DFT results

## Au5Sn (space group R32), neutral Au vacancy (next to 9 Au and 3 Sn), 24-atom cell
PBE+D3(BJ) results
DOS near E<sub>F</sub> (about ±0.4 eV): 0.298 states/eV per atom

## Pt3PdSi4 (space group Pm), Ge substituting for Si (site 3 of 4), 1 in 16
r2SCAN meta-GGA results
DOS near E<sub>F</sub> (about ±0.4 eV): 0.229 states/eV per atom